Computed values

compound	space group	system	method	remark	result
the aqueous reaction CH3C(O)OOH + SiH(CH3)3 → CH3COOH + Si(OH)(CH3)3	-	undissociated molecules at 1 mol/L in pure water, no explicit solvent	r2SCAN-D4/SMD//B3LYP-D4	checked against only a few measurements	Gibbs free energy change for the reaction at 25 °C -425.7 kJ mol⁻¹
(CH3)3CNH2 adsorbed on Ir(111) precovered with 1.9 hfac per nm²	-	1.61 nm² cell, hfac: hexafluoroacetylacetonate	rev-vdW-DF2	this method missed its lab check on clean surfaces	adsorption energy ΔE_ads (exothermic negative) -1.95 eV
Al7GaN8	Cm	gold incorporated on the gallium sublattice (Au_Ga), an ordered alloy	r2SCAN	the spin is unsure	local magnetic moment on the Au atom in charge state +1, within its PAW sphere 0.75 Bohr magnetons; local magnetic moment on the Au atom in charge state 0, within its PAW sphere 0.56 Bohr magnetons; local magnetic moment on the Au atom in charge state -1, within its PAW sphere 0.30 Bohr magnetons
6-cation-layer free-standing (0001) slab of hexagonal wurtzite GaN (P63mc)	-	2×2 cell, with 2 × (NH2⁻ added on the positive face and H⁺ added on the negative face) per 35 Å² cell	r2SCAN+rVV10	not checked against measurements	average bond length of 4-fold coordinated N at the positive polar surface 1.97 angstrom; ⟨q_Bader⟩ of N_4c at the positive polar surface -1.60 e; mean metal–NH2 distance for NH2 bonded to 1 metal atom at the positive polar face 1.91 angstrom; mean atoms-in-molecules (AIM) charge of NH2 linked to 1 cation on the positively poled face -0.62 e; mean bond distance to the cations for 2-coordinate NH2 on the positively polarised face 2.09 angstrom; avg. Bader partial charge of NH2 (bound to 2 cations, positive polar surface) -0.55 e